Sr and Ti co-doped wurtzite AlN (4.17% and 4.17% of cation sites, respectively), stress-free, one quasi-random Al44Sr2Ti2N48 cell, uniform polarization reversal through the layered hexagonal structure | DFT (r2SCAN) (remark: not checked against measurements) | barrier height for polarization switching 248.9 meV per formula unit | energy difference between the reversed and initial states at fixed dopant positions 8.4 meV per formula unit | ½ΔP on switching, c-axis component 130.3 μC/cm²
polar orthorhombic (Pca21) HfO2 with In on 6.25% of the cation sites and compensating vacancies on 1.56% of the O sites, (111) film at -2% biaxial strain, one quasi-random Hf30In2O63 cell, lowest unconstrained path found for polarization reversal in 32 formula units | DFT (PBEsol) (remark: not checked against measurements) | barrier height for polarization switching 29.8 meV per formula unit
cation-codoped polar orthorhombic Hf0.5Zr0.5O2 containing Ca (3.12% of cation sites) and Ta (6.25% of cation sites), stress-free, one quasi-random Zr15Hf14Ta2CaO64 cell, uniform polarization reversal with oxygen crossing the cation planes, through Pbcm | HSE06 on r2SCAN+rVV10 geometries (remark: not checked against measurements) | barrier height for polarization switching 175.5 meV per formula unit
polar orthorhombic (Pca21) HfO2 with Sc on 3.12% of the cation sites and V on 3.12% of the cation sites, stress-free, one quasi-random Hf30ScVO64 cell, uniform polarization reversal through the tetragonal structure | DFT (PBEsol) (remark: not checked against measurements) | barrier height for polarization switching 55.2 meV per formula unit | energy difference between the reversed and initial states at fixed dopant positions -0.7 meV per formula unit | ½ΔP on switching, c-axis component 50.8 μC/cm²
Ca and Si co-doped wurtzite AlN (16.7% and 16.7% of cation sites, respectively), (0001) film at -2% biaxial strain, one quasi-random Al32Ca8Si8N48 cell, lowest unconstrained path found for polarization reversal in 48 formula units | HSE06 on r2SCAN+rVV10 geometries (remark: not checked against measurements) | barrier height for polarization switching 64.2 meV per formula unit
Si-doped polar orthorhombic Hf0.75Zr0.25O2 (Pca2₁) with Si on 6.25% of cation sites, stress-free, one quasi-random Hf23Zr7Si2O64 cell, uniform polarization reversal with the polar and spacer layers swapping roles | HSE06 on r2SCAN+rVV10 geometries (remark: not checked against measurements; may be too low, as this method's own top may lie elsewhere) | barrier height for polarization switching 8.5 meV per formula unit
Hf0.5Zr0.5O2, polar orthorhombic phase (Pca21), (011) film at +3% biaxial strain, one quasi-random Hf16Zr16O64 cell, uniform polarization reversal with oxygen crossing the cation planes, through Pbcm | HSE06 on r2SCAN+rVV10 geometries (remark: not checked against measurements) | barrier height for polarization switching 182.1 meV per formula unit
Ca and Ti co-doped wurtzite AlN (8.33% and 8.33% of cation sites, respectively), (0001) film at 0% biaxial strain, one quasi-random Al40Ca4Ti4N48 cell, uniform polarization reversal through the layered hexagonal structure | r2SCAN+rVV10 (remark: not checked against measurements) | barrier height for polarization switching 366.8 meV per formula unit | energy difference between the reversed and initial states at fixed dopant positions 15.3 meV per formula unit | ½ΔP on switching, c-axis component 126.8 μC/cm²
polar orthorhombic (Pca21) ZrO2 with La on 6.25% of the cation sites and compensating vacancies on 1.56% of the O sites, (111) film at 0% biaxial strain, one quasi-random Zr30La2O63 cell, lowest unconstrained path found for polarization reversal in 32 formula units | DFT (r2SCAN) (remark: not checked against measurements) | barrier height for polarization switching 27.9 meV per formula unit
polar orthorhombic Hf0.5Zr0.5O2 (Pca2₁) with N on 3.12% of anion sites, charge-compensated by vacancies on 1.56% of O sites, (001) film at 0% biaxial strain, one quasi-random Hf16Zr16O61N2 cell, lowest unconstrained path found for polarization reversal in 32 formula units | DFT-LDA (remark: not checked against measurements; the path passes a structure below both polar states) | barrier height for polarization switching 41.3 meV per formula unit
polar orthorhombic (Pca21) Hf0.5Zr0.5O2 with Y on 12.5% of the cation sites and F on 6.25% of the anion sites, stress-free, one quasi-random Hf14Zr14Y4O60F4 cell, lowest unconstrained path found for polarization reversal in 32 formula units | DFT (r2SCAN) (remark: not checked against measurements) | barrier height for polarization switching 42.1 meV per formula unit
polar orthorhombic (Pca21) ZrO2 with Eu on 6.25% of the cation sites and compensating vacancies on 1.56% of the O sites, stress-free, one quasi-random Zr30Eu2O63 cell, uniform polarization reversal with the polar and spacer layers swapping roles | DFT (PBEsol) (remark: not checked against measurements) | barrier height for polarization switching 20.0 meV per formula unit | energy difference between the reversed and initial states at fixed dopant positions 6.5 meV per formula unit | ½ΔP on switching, c-axis component 48.1 μC/cm²
polar orthorhombic (Pca21) HfO2 with Y on 6.25% of the cation sites and compensating vacancies on 1.56% of the O sites, (111) film at -3% biaxial strain, one quasi-random Hf30Y2O63 cell, uniform polarization reversal through the tetragonal structure | DFT-LDA (remark: not checked against measurements) | barrier height for polarization switching 38.0 meV per formula unit | energy difference between the reversed and initial states at fixed dopant positions 18.6 meV per formula unit | ½ΔP on switching, c-axis component 54.7 μC/cm²
wurtzite AlN with 16.7% Y on the cation sublattice, the Y atoms occupying only every other basal plane, stress-free, Al40Y8N48 cell, uniform polarization reversal through the layered hexagonal structure | DFT-LDA (remark: not checked against measurements) | barrier height for polarization switching 216.8 meV per formula unit | energy difference between the reversed and initial states at fixed dopant positions -0.1 meV per formula unit
Ti-doped polar orthorhombic HfO2 (Pca2₁) with Ti on 12.5% of cation sites, (111) film at -2% biaxial strain, one quasi-random Hf28Ti4O64 cell, uniform polarization reversal with the polar and spacer layers swapping roles | DFT (PBEsol) (remark: not checked against measurements) | barrier height for polarization switching 53.0 meV per formula unit | energy difference between the reversed and initial states at fixed dopant positions -0.9 meV per formula unit | ½ΔP on switching, c-axis component 60.7 μC/cm²
cation-codoped polar orthorhombic HfO2 containing Mg (6.25% of cation sites) and Ta (12.5% of cation sites), stress-free, one quasi-random Hf26Ta4Mg2O64 cell, lowest unconstrained path found for polarization reversal in 32 formula units | DFT-LDA (remark: not checked against measurements; the saddle is unconfirmed) | barrier height for polarization switching 54.7 meV per formula unit
polar orthorhombic (Pca21) Hf0.5Zr0.5O2 with Er on 6.25% of the cation sites and compensating vacancies on 1.56% of the O sites, (111) film at -2% biaxial strain, one quasi-random Hf15Zr15Er2O63 cell, lowest unconstrained path found for polarization reversal in 32 formula units | DFT-LDA (remark: not checked against measurements) | barrier height for polarization switching 32.9 meV per formula unit
polar orthorhombic Hf0.5Zr0.5O2 (space group Pca2_1) with 3.12% of the cations replaced by La and 1.56% of the anions replaced by H, stress-free, one quasi-random Zr16Hf15LaO63H cell, lowest unconstrained path found for polarization reversal in 32 formula units | DFT-LDA (remark: not checked against measurements) | barrier height for polarization switching 56.3 meV per formula unit
Zn and Ge co-doped wurtzite GaN (25% and 25% of cation sites, respectively), stress-free, one quasi-random Ga24Zn12Ge12N48 cell, lowest unconstrained path found for polarization reversal in 48 formula units | DFT (PBEsol) (remark: not checked against measurements) | barrier height for polarization switching 108.5 meV per formula unit
Mg and Zr co-doped wurtzite AlN (8.33% and 8.33% of cation sites, respectively), (0001) film at -1% biaxial strain, one quasi-random Al40Mg4Zr4N48 cell, lowest unconstrained path found for polarization reversal in 48 formula units | DFT (PBEsol) (remark: not checked against measurements) | barrier height for polarization switching 81.6 meV per formula unit
polar orthorhombic (Pca21) Hf0.5Zr0.5O2 with Tm on 6.25% of the cation sites and compensating vacancies on 1.56% of the O sites, stress-free, one quasi-random Hf15Zr15Tm2O63 cell, uniform polarization reversal with the polar and spacer layers swapping roles | DFT-LDA (remark: not checked against measurements) | barrier height for polarization switching 43.5 meV per formula unit | energy difference between the reversed and initial states at fixed dopant positions 16.7 meV per formula unit | ½ΔP on switching, c-axis component 51.5 μC/cm²
wurtzite Al0.67Sc0.33N with Zn on 8.33% of the cation sites and Si on 8.33% of the cation sites, stress-free, one quasi-random Al24Sc16Si4Zn4N48 cell, lowest unconstrained path found for polarization reversal in 48 formula units | HSE06 on r2SCAN+rVV10 geometries (remark: not checked against measurements) | barrier height for polarization switching 59.4 meV per formula unit
polar orthorhombic Hf0.5Zr0.5O2 (space group Pca2_1) with 6.25% of the cations replaced by La and 3.12% of the anions replaced by H, stress-free, one quasi-random Hf15Zr15La2O62H2 cell, lowest unconstrained path found for polarization reversal in 32 formula units | DFT-LDA (remark: not checked against measurements) | barrier height for polarization switching 38.8 meV per formula unit
Zr-doped wurtzite AlN with Zr on 6.25% of cation sites and charge-compensating vacancies on 2.08% of cation sites, (0001) film at -2% biaxial strain, one quasi-random Al44Zr3N48 cell, uniform polarization reversal through the layered hexagonal structure | HSE06 on r2SCAN+rVV10 geometries (remark: not checked against measurements) | barrier height for polarization switching 467.2 meV per formula unit